Calculated properties

Q: What does r2SCAN ΔSCF on r2SCAN+rVV10 geometries give for a surface Mg atom (bonded to 5 O, and to F of the adsorbate; 2.2 Å below the adsorbate-free surface's top heavy atom) beside reacted F2 (split into 2 × F (on Mg)) on bare MgO(100) (coverage 0.71 per nm²) (remark: its lab check passed, but had no case like this; other products may be lower)?
A: The XPS chemical shift of Mg 2p3/2 from the substrate component is 0.13 eV, the Mg 2p3/2 CLS in the initial-state approximation, relative to the substrate peak is 0.04 eV and the Mg 2p3/2 core-level shift from the substrate line (final-state part only) is 0.09 eV.